Computed values

PBEsol gives AlCrMgO4 spinel [Imma, no. 74] a bulk modulus of 184 GPa. r2SCAN+rVV10 gives the (11-20) surface of BaVF6 [R-3m] (3.7 Å film) a largest spin moment on one atom of 0.833 μB. PBEsol predicts that SrPtO3 [Cmcm] has a computed widest gap near the Fermi level of 0.922 eV and a computed gap between filled and empty levels of 0.922 eV. r2SCAN-L predicts that GaNNb3 [Cmcm, no. 63] has an energy of formation of -0.8 eV per atom. r²SCAN predicts that a neutral carbon-site vacancy (V_C) (next to 6 Hf) in C3Hf5N3Zr [Amm2, no. 38] (24-atom supercell, referenced to the pure elements) has a defect formation energy of 2.2 eV. HSEsol predicts that Al3FeSn2Y3 [P-62m, no. 189] has a computed band gap of 0.0 eV. r2SCAN+D3(BJ) gives TiMo3S4Se2Te2 [Cm] a density of states within about 0.4 eV of the Fermi level of 0.424 states/eV per atom. r2SCAN+SOC predicts that the (100) facet of Ga2HfTi2 [P4/mbm, no. 127] (14.4-Å-thick slab) has a computed band gap of 0.0 eV.